Simulation summary

compound & case & theory & remark & Arrhenius activation energy of the reaction from the adsorbed state (250 °C) [eV] & log10 of the rate constant of the reaction from the adsorbed state in s⁻¹ (250 °C) & log10 of the reverse rate constant in s⁻¹ (250 °C) & log10 of the forward rate per site in s⁻¹, ignoring the reverse reaction (250 °C) \\
\hline
Pt(111) (clean surface) & reaction HfCl4 → HfCl3* + Cl* at a full inhibitor layer of (dimethylamino)trimethylsilane (bound by SiMe3(NMe2) → SiC5H14N* + ½ H2; 1.8 per nm²), surface cell area 1.67 nm², p = 10 Pa & transition-state theory on optB88-vdW//r²SCAN+rVV10 & not checked against measurements; from a constrained structure, not a true saddle; the inhibitors move aside, over an unknown barrier; the top may be a constrained point on the way into the layer; with estimated vibrations & 0.34 & 8.7 & 4.6 & 1.0 \\